Calculated properties

We ran SevenNet-l3i5+D3(BJ) (machine-learned potential) on Zn<sub>3</sub>HgPbS<sub>5</sub> (R3m) (remark: without LO-TO splitting) and found that its top zone-centre optical mode is 320 cm^-1.